r2SCAN on HSE06 geometries gives the zirconium–calcium complex (ZrAl–CaAl) in aluminum nitride (charge +1, spin 1/2, about C1 symmetry, nucleus: Al with 4 N at 1.85 to 1.90 Å, 1.9 Å from the atom with the most spin, the higher in isotropic coupling's size of 2 such) (remark: the isotropic part lacks core polarization) an isotropic ²⁷Al hyperfine coupling a of -26.5 MHz and an axial ²⁷Al hyperfine coupling b (A∥ = a + 2b) of 0.54 MHz.
hybrid DFT (HSE06) gives C on O's site next to Ge on Al's site in alpha-Al2O3 [R-3c] (charge +1, spin 1, about C1 symmetry, nucleus: Al with 5 O at 1.79 to 1.99 Å and 1 C at 2.19 Å, 2.19 Å from the atom with the most spin) (remark: the isotropic part lacks core polarization) an isotropic ²⁷Al hyperfine coupling a of 19.1 MHz and an axial ²⁷Al hyperfine coupling b (A∥ = a + 2b) of 5.74 MHz.